Computed values

Na4TeSeO6 (P3) by DFT-PBE (remark: doubtful: it includes the strain energy of another functional's geometry) -> ΔE_mix vs. P321 Na2TeO3 and P321 Na2SeO3 0.849 meV per atom